DFT results

| Formula | Method | Interface energy [J/m²] |
|---|---|---|
| Nb5Si3 on Si(001), with segregated Y | r²SCAN | 1.04 |
| Ba/AlSb (001) interface | r²SCAN | -2.53 |